Calculated properties

compound & system & functional & ground-state spin multiplicity \\
\hline
gaseous GeMeEt & name: ethyl(methyl)germanium & ωB97M-V//ωB97X-D3(BJ) & 1 \\
gaseous Ir(dmap)3 & dmap: 1-dimethylamino-2-propoxo & ωB97M-V//PBE0-D3(BJ) & 1 \\
gaseous WCl4 & - & ωB97M-V//ωB97X-D3(BJ) & 3 \\
gaseous Rh(CO)2⁻ & anion of: dicarbonylrhodium & ωB97M-V//ωB97X-D3(BJ) & 1 \\